GeIBr [P3m1] / HSE06 hybrid DFT / assured hole density-of-states effective mass (HSE06): 2.52 m_e / average in-plane hole effective mass (HSE06): 1.242 m_e
Cu₂MoO₅ (copper molybdenum oxide) [C2/m] / Boltzmann equation in r2SCAN+U (remark: without scattering by spins) / κ_L,max/κ_L,min at 300 K from the r²SCAN+U phonon BTE: 2.86 / minimum over directions of the lattice thermal conductivity κ_l at 300 K from Boltzmann transport using r2SCAN with a Hubbard U correction: 1.17 W/m-K / Tr(κ_ph)/3 at 300 K from the phonon Boltzmann equation at the r2SCAN+U level: 1.99 W/m-K
La6TbTe8 [Fm-3m] / Meep, on r2SCAN / extinction ratio of the wire-grid polariser at a wavelength of 365 nm: 11.1 dB / transmission of the wire grid at 365 nm: 77 %
Sr₅V₃O₁₃ (strontium vanadium oxide) [P6₃/m] / r2SCAN meta-GGA / net magnetization: 0.0 μB per atom